Simulation summary

crystal, theory, shortest bond from adsorbate C to surface Ir [Å], longest C-C bond length within the adsorbate [Å]
CHCCHCHCHC on the (111) surface of iridium, rev-vdW-DF2, 1.99, 1.48